When the reaction HfCl4 → HfCl3* + Cl* on amorphous InGaZnO4 with 6.9 OH per 100 Å² of surface (A = 1.16 nm², P = 10 Pa) is calculated with transition-state theory on optB88-vdW//r2SCAN+rVV10 (remark: r2SCAN+rVV10 missed its lab check on sticking probabilities; a lower path may exist; an unconfirmed saddle; one patch of a glass that a learned potential made; other bonds change too; the slab has a lower form; with estimated vibrations), the log10 of the reverse rate constant in s⁻¹ at 250 °C is 0.0.
When the reaction O-[C3H9Si]* + CoCp2 → O-Co(C5H5)* + [C3H9Si]C5H5 (CoCp2 = bis(cyclopentadienyl)cobalt) at a full inhibitor layer of (dimethylamino)trimethylsilane (bound by SiMe3(NMe2) + H* → SiC3H9* + C2H7N; 0.7 per nm²) on methylated amorphous SiO2 with 2.8 Si-CH3/nm² and 1.4 OH/nm² (model of SiOCH) (A = 1.45 nm², P = 10 Pa) is calculated with transition-state theory on HSE06-D3(BJ)//r2SCAN+rVV10 (remark: not checked against measurements; a higher saddle may lie on the way; from a constrained structure, not a true saddle; one patch of a glass that a learned potential made; the slab may have a lower form; with estimated vibrations), the log10(k/s⁻¹) from the adsorbed state at 250 °C is -18.5.
We ran rev-vdW-DF2//r2SCAN+rVV10 on the reaction GeH4(g) → GeH3* + H* (dissociative adsorption) at the two atoms of one dimer (bare Si and bare Si) on 2×1-reconstructed clean Si(001) (slab model with a 2.36 nm² lateral cell) (remark: r2SCAN+rVV10 missed its lab check on barriers) and found that its ΔE‡ (from the adsorbed state) is 0.34 eV, its saddle-point energy relative to the separated reactants is -0.06 eV and its reverse reaction barrier is 2.08 eV.
We ran r2SCAN+rVV10 on a surface O atom (bonded to 2 Hf, and to C of the adsorbate; 0.7 Å below the adsorbate-free surface's top heavy atom) beside intact adsorbed W(CO)6 on hydroxylated monoclinic HfO2(-111), with 2.3 terminal OH and 2.3 bridging OH per nm² (coverage 0.76 per nm²) (remark: a bond of the surface opens) and found that its minimum O–Hf bond length is 2.11 Å, its longest O–Hf bond is 2.28 Å and its length of the O-C bond to the adsorbed species is 1.32 Å.